Computed values

alpha-cristobalite SiO₂ (101) surface carrying 4.9 × 10¹⁴ single silanols/cm², band of the Si-O stretch of OH bonded to Hf and Si (one mode per cell) at the reacting site after the step Hf-O-H* + SiH3(NiPr2) → Hf-O-SiH3* + HNiPr2 (earlier: HfCl4 binds at O-H and loses Cl as HCl, then H2O replaces the grafted group's Cl with OH, releasing HCl (three times)), in-plane cell area of 1.6 nm² | DFT-PBEsol (remark: not checked against measurements; the product may have lower forms; rough, from few k-points) | infrared intensity (per cell, summed over both in-plane directions): 260 km/mol